Computed values

(101)-oriented α-cristobalite SiO₂ with a single-silanol surface concentration of 4.9 × 10¹⁴ cm⁻², C atom (in CH3Cl3Mo; bonded to 3 H and Mo) of the adsorbed product of the step O-MoCl4* + AlMe3 → O-MoMeCl3* + AlMe2Cl (earlier: MoCl5 binds at O-H and loses Cl as HCl), coverage = 0.61/nm2; PBEsol ΔSCF on r²SCAN+rVV10 geometries (remark: not checked against measurements; the product may have lower forms); ΔEB(C 1s) relative to gaseous Me3Al (reference C bound to 3 H and Al) 0.48 eV
clean (110) surface of RuAl, C atom (bonded to 3 H and Si) of intact adsorbed SiMeCl3, coverage = 1.00/nm2; PBEsol ΔSCF on r²SCAN+rVV10 geometries (remark: not checked against measurements; at best metastable, as a reacted form is lower); core-level C 1s binding-energy shift (relative to C bonded to 3 H and Si in gaseous SiMeCl3, after adding the adsorbate-free surface's work function) -1.18 eV
Ir(111) (clean surface), C atom (bonded to H, 2 C and Pt) of intact adsorbed Pt(MeCp)Me3, coverage = 0.98/nm2; r²SCAN ΔSCF on r²SCAN+rVV10 geometries (remark: not checked against measurements); core-level C 1s binding-energy shift (relative to C bonded to H, 2 C and Pt in gaseous Pt(MeCp)Me3, 1.43, 1.43 and 2.33 Å from its heavy neighbours, after adding the adsorbate-free surface's work function) -0.40 eV; initial-state part of the C 1s shift (relative to C bonded to H, 2 C and Pt in gaseous Pt(MeCp)Me3, 1.43, 1.43 and 2.33 Å from its heavy neighbours, after adding the adsorbate-free surface's work function) 1.88 eV; final-state (screening) part of the C 1s shift (relative to C bonded to H, 2 C and Pt in gaseous Pt(MeCp)Me3, 1.43, 1.43 and 2.33 Å from its heavy neighbours, after adding the adsorbate-free surface's work function) -2.28 eV
Mo(110) (clean surface), C atom (bonded to H and 2 C, and to 2 Mo of the surface) of intact adsorbed PhSH, coverage = 0.89/nm2; r²SCAN ΔSCF on r²SCAN+rVV10 geometries (remark: not checked against measurements; at best metastable, as a reacted form is lower); core-level C 1s binding-energy shift (relative to C bonded to H and 2 C in gaseous PhSH, 1.39 and 1.40 Å from its heavy neighbours, after adding the adsorbate-free surface's work function) -0.99 eV; initial-state part of the C 1s shift (relative to C bonded to H and 2 C in gaseous PhSH, 1.39 and 1.40 Å from its heavy neighbours, after adding the adsorbate-free surface's work function) 1.86 eV; final-state (screening) part of the C 1s shift (relative to C bonded to H and 2 C in gaseous PhSH, 1.39 and 1.40 Å from its heavy neighbours, after adding the adsorbate-free surface's work function) -2.85 eV